Simulation summary

reaction Hacac* → acac* + H* on Al/Cu-terminated θ-CuAl2(101), Hacac: acetylacetone (enol), acac: acetylacetonate / r2SCAN+rVV10//rev-vdW-DF2 (remark: not checked against measurements) / surface reaction energy ΔE, each adsorbate in its own cell -1.12 eV
reaction of adsorbed Hf(NH$_{3}$)I$_{4}$ to give adsorbed Hf(NH$_{2}$)(HI)I$_{3}$ on a slab of HfN(100) terminated by Hf/N / rev-vdW-DF2 (remark: this method puts whole depositions too far uphill) / surface reaction energy ΔE, each adsorbate in its own cell 1.33 eV
fluorinated monoclinic ZrO2(-111), with 18.0 F per nm², ligand transfer F* + SiBr4 → Br* + SiFBr3, which hands Br to a top Zr atom (originally bonded to 5 F and 3 O), 1.33 nm² cell / HSE06-D3(BJ)//r2SCAN+rVV10 (remark: not checked against measurements; the product has a lower form; the starting site has a lower form; the surface is metastable, as it has a lower form) / overall reaction energy, separated reactants to separated products 0.60 eV / product desorption energy 0.95 eV
clean GaAs(001)(2×4)-β2, reaction CBr4(g) → CBr3* + Br* (dissociative adsorption) at the two atoms of one dimer (bare As and bare As), one of the top dimers, in-plane cell area 2.55 nm² / HSE06-D3(BJ)//r2SCAN+rVV10 (remark: not checked against measurements) / overall reaction energy, from the separated reactants to the product -1.47 eV
dissociation of adsorbed HCOOH into adsorbed HCOO and H on CO-precovered Mo(110) (7.1 CO per nm²), 1.12 nm² surface supercell / RPBE//rev-vdW-DF2 (remark: not checked against measurements) / surface reaction energy ΔE, each adsorbate in its own cell -0.91 eV
reaction HfCpCl2* → HfCl2* + (Cp)* on Si-terminated HfSi(210) (axes b < c < a) / rev-vdW-DF2 (remark: this method puts whole depositions too far uphill) / surface reaction energy ΔE, each adsorbate in its own cell 0.82 eV
surface reaction CH$_{2}$CHCH$_{2}$* + O* ⟶ CH$_{2}$CHCH* + OH* on the Pt(111) slab / r2SCAN+rVV10//rev-vdW-DF2 (remark: not checked against measurements) / surface reaction energy ΔE, each adsorbate in its own cell 0.16 eV
amorphous SiBCN with 8 at.% H (Si$_{28}$B$_{24}$N$_{54}$C$_{8}$H$_{10}$ model), reaction B-C + HBr → B-Br + H-C of one molecule with one B-C bond, attack on B (linked to 2 N, 1 C) with C leaving (linked to 2 B, 2 Si, at 108°/113°/114° to the breaking bond), for one representative linkage of 1.57 Å / rev-vdW-DF2 on r2SCAN+rVV10 geometries (remark: the same calculation in r2SCAN+rVV10 missed its lab check on reaction energies; the glass is a bond-switching model; this glass's gap and easiest reactions may be those of defects) / product-state energy with the free molecule plus empty glass as the zero of energy (negative = more stable) 1.80 eV
reaction of adsorbed EtCp with adsorbed O to form cyclo[C(CH$_{2}$CH$_{2}$)CHCHCHCH]* and OH* on the Ir(100) surface / rev-vdW-DF2 (remark: not checked against measurements) / surface reaction energy ΔE, each adsorbate in its own cell -0.51 eV
the reaction Al(CH2CHCH2)Cl2* → AlCl2* + CH2CHCH2* on Al-terminated Ni2Al3(10-11) / optB88-vdW//rev-vdW-DF2 (remark: this method puts whole depositions too far uphill) / surface reaction energy ΔE, each adsorbate in its own cell -0.29 eV
vitreous GeSe, reaction Ge-Ge + CH3OH → Ge-OCH3 + H-Ge of one molecule with one Ge-Ge bond, at a representative 2.6 Å bond whose attacked Ge binds 3 Se and 1 Ge and whose leaving Ge binds 2 Se and 1 Ge at 94° and 103° to the bond / PBE0-D3(BJ) on r2SCAN+rVV10 geometries (remark: the same calculation in r2SCAN+rVV10 missed its lab check on reaction energies; a learned potential made the glass; the attacked bond doesn't fully break) / product-state energy with the free molecule plus empty glass as the zero of energy (negative = more stable) 0.85 eV
hydroxylated wurtzite ZnO(10-10) with 3.0 terminal OH, 3.0 bridging OH and 3.0 H$_{2}$O per nm², reaction O-H* + AlCl3 → O-AlCl2* + HCl (first ligand exchange), surface cell area 1.34 nm² / ωB97M-V//r2SCAN+rVV10 (remark: not checked against measurements) / reaction energy at the most stable site found, from separated reactants to separated products -1.99 eV
Zr–CH$_{3}$C(CH$_{2}$)CH$_{3}$ bond cleavage in Zr(CH$_{3}$C(CH$_{2}$)CH$_{3}$)Cl$_{3}$* to ZrCl$_{3}$* + CH$_{3}$C(CH$_{2}$)CH$_{3}$* on the Al-terminated (110) surface of D023-ZrAl$_{3}$ / RPBE//rev-vdW-DF2 (remark: this method puts whole depositions too far uphill) / surface reaction energy ΔE, each adsorbate in its own cell 0.21 eV
dissociation of adsorbed Al(C$_{2}$H$_{5}$)Cl$_{2}$ into Al(C$_{2}$H$_{5}$)Cl* and Cl* on Al-terminated NiAl(100) / rev-vdW-DF2 (remark: this method puts whole depositions too far uphill) / surface reaction energy ΔE, each adsorbate in its own cell 0.02 eV
reaction Ta((CH3)3CN)(N(CH3)2)2(NH3)* → Ta((CH3)3CN)(N(CH3)2)2(NH2)* + H* on N-terminated ε-TaN(10-11) / optB88-vdW//rev-vdW-DF2 (remark: this method puts whole depositions too far uphill) / surface reaction energy ΔE, each adsorbate in its own cell -1.50 eV
reaction cyclo[CH(Si)CHCHCHCH]* → (Cp)* + Si* on Si/Ti-terminated Ti5Si3(0001) / rev-vdW-DF2 (remark: not checked against measurements; the program warned about an electronic state) / surface reaction energy ΔE, each adsorbate in its own cell -1.20 eV
the reaction SiH2Br2* → SiHBr2* + H* on Si-terminated ZrSi2(021) (axes c < a < b) / optB88-vdW//rev-vdW-DF2 (remark: not checked against measurements) / surface reaction energy ΔE, each adsorbate in its own cell -1.18 eV
hydrogen transfer to the surface (Si$_{3}$H$_{8}$* → SiH$_{3}$SiH$_{2}$SiH$_{2}$* + H*) on tetragonal WSi$_{2}$(112) with Si termination and an initial Si adatom density of 14.5 nm⁻², 1.24 nm² surface supercell / optB88-vdW//rev-vdW-DF2 (remark: not checked against measurements; the surface itself rearranges; the layer rearranges into a lower form than its reference; an adsorbed state may be short-lived; the search may have missed a lower arrangement of the layer) / surface reaction energy ΔE, each adsorbate in its own cell -1.30 eV
the reaction MoO* → Mo* + O* on Si-terminated Mo3Si(110) precovered with 14.8 Si per nm², 1.35 nm² cell / RPBE//rev-vdW-DF2 (remark: this method puts whole depositions too far uphill; the surface itself rearranges; an adsorbed state may be short-lived; the layer has a lower arrangement that the search missed) / surface reaction energy ΔE, each adsorbate in its own cell -0.53 eV
decomposition of chemisorbed or physisorbed CH$_{3}$CH$_{2}$CHC to surface-bound CH$_{3}$CHCHC and H on Al/Ru-terminated RuAl(110) / optB88-vdW//rev-vdW-DF2 (remark: not checked against measurements) / surface reaction energy ΔE, each adsorbate in its own cell -0.18 eV
Ni(111) with a terrace Br coverage of 1.2 nm⁻², etch step *Ni + *Br → NiBr(g) (the Ni is an adatom, and takes Br from the terrace), surface unit cell of 0.83 nm² / rev-vdW-DF2//r2SCAN+rVV10 (remark: not checked against measurements) / reaction energy to the adsorbed products, before desorption -0.06 eV
InSb (110) surface, otherwise clean, reaction C2H5* + H* → C2H6(g) (recombinative desorption) at two bonded surface atoms (In-C2H5 and Sb-H), surface cell area 1.80 nm² / ωB97M-V//r2SCAN+rVV10 (remark: not checked against measurements) / ΔE to the non-interacting products (reaction energy) -0.59 eV / reaction energy to the adsorbed products, before desorption -0.91 eV / desorption energy of the gaseous product 0.31 eV
vitreous Nb$_{2}$O$_{5}$, reaction Nb-O + HBr → Nb-Br + H-O of one molecule with one Nb-O bond, site-averaged over 3 representative bonds / rev-vdW-DF2 on r2SCAN+rVV10 geometries (remark: the same calculation in r2SCAN+rVV10 missed its lab check on reaction energies; a learned potential made the glass; the search is unsure in glasses with a metal; many such bonds gave no path; at some sites the attacked bond doesn't fully break) / product-state energy with the free molecule plus empty glass as the zero of energy (negative = more stable) 0.05 eV
vitreous SrTiO$_{3}$, reaction Sr-O + HCl → Sr-Cl + H-O of one molecule with one Sr-O bond, at one typical 2.59 Å bond of the attacked SrO7 unit, leaving-group O attached to 1 Ti and 3 Sr, its other bonds at 89°, 97° and 110° to this one / r2SCAN on r2SCAN+rVV10 geometries (remark: the same calculation in r2SCAN+rVV10 missed its lab check on reaction energies; a learned potential made the glass; other bonds change too; the search is unsure in glasses with a metal; the molecule falls apart with no barrier; includes a lasting rearrangement of the glass) / product-state energy with the free molecule plus empty glass as the zero of energy (negative = more stable) -0.05 eV
reaction cyclo[CH2CH2CH2CHCH2CH2CHCH]* → cod* + H* on Al/Cu-terminated η2-CuAl(001) (axes b < c < a), cod: 1,5-cyclooctadiene / RPBE//rev-vdW-DF2 (remark: not checked against measurements) / surface reaction energy ΔE, each adsorbate in its own cell 0.16 eV
bare Ta(110), reaction B2H6 → H* + B2H5* (dissociative adsorption), 1.23 nm² cell / r2SCAN+rVV10 (remark: not checked against measurements) / energy of the product at the best site found, relative to the separated reactants -2.49 eV
cleavage of Si$_{2}$H$_{6}$* to 2 SiH$_{3}$* on Ni/Si-terminated NiSi(111) at 8.6 CO nm⁻² precoverage, 1.16 nm² surface supercell / rev-vdW-DF2 (remark: not checked against measurements; the surface itself rearranges; the layer rearranges into a higher form than its reference, and a lower one may exist) / surface reaction energy ΔE, each adsorbate in its own cell -0.59 eV
chlorine-passivated (2×1) reconstruction of the germanium (001) surface, outside the reaction site, reaction CH3* + H* → CH4(g) (recombinative desorption) at the two atoms of one dimer (Ge-CH3 and Sn-H), surface cell area 2.56 nm² / RPBE//r2SCAN+rVV10 (remark: not checked against measurements; the surface rearranged as it relaxed) / ΔE to the non-interacting products (reaction energy) -0.08 eV / reaction energy to the adsorbed products, before desorption 0.04 eV / desorption energy of the gaseous product -0.12 eV
GaAs (110) surface, otherwise clean, reaction H* + H* → H2(g) (recombinative desorption) at two bonded surface atoms (Ga-H and Sb-H), surface cell area 1.35 nm² / HSE06-D3(BJ)//r2SCAN+rVV10 (remark: not checked against measurements) / ΔE to the non-interacting products (reaction energy) -0.05 eV / reaction energy to the adsorbed products, before desorption -0.17 eV / desorption energy of the gaseous product 0.11 eV
non-crystalline Ta$_{2}$O$_{5}$ with 4.7 surface OH per nm², reaction O-H* + O-Ti(NMe2)3* → (O)2Ti(NMe2)2* + HNMe2 (later ligand exchange; following O-H* + Ti(NMe2)4 → O-Ti(NMe2)3* + HNMe2; the grafted Ti is bonded to two O and one OH of the surface), surface cell area 1.27 nm² / RPBE//r2SCAN+rVV10 (remark: not checked against measurements; one patch of a glass that a learned potential made) / ΔE to the non-interacting products (reaction energy) -1.54 eV / reaction energy to the adsorbed products, before desorption -1.60 eV / desorption energy of the gaseous product 0.05 eV
reaction Si2H6* → SiH3SiH2* + H* on Si-terminated CoSi2(111) precovered with 2.7 Me-amd per nm², 1.49 nm² cell, Me-amd: N,N'-dimethylacetamidinate / optB88-vdW//rev-vdW-DF2 (remark: not checked against measurements; the layer rearranges into a lower form than its reference; the layer rearranges into a higher form than its reference, and a lower one may exist; the layer has a lower arrangement that the search missed) / surface reaction energy ΔE, each adsorbate in its own cell -0.19 eV
bond scission Rh(PF$_{3}$)$_{2}$* → Rh(PF$_{3}$)* + PF$_{3}$* on Si-terminated MnP-structure RhSi(011) (b < a < c) bearing 12.6 Si per nm², 1.58 nm² surface supercell / r2SCAN+rVV10//rev-vdW-DF2 (remark: this method puts whole depositions too far uphill; the search may have missed a lower arrangement of the layer) / surface reaction energy ΔE, each adsorbate in its own cell -0.14 eV